DFT results

crystal  method  remark  electron barrier [eV]  hole barrier [eV]
Gd2BiO2 (101)/calcium molybdate (001) Schottky contact  r2SCAN+rVV10 with HSE06 band edges  this method failed a lab check: a barrier's change between two metals on one substrate; 4f levels left out  0.455  4.36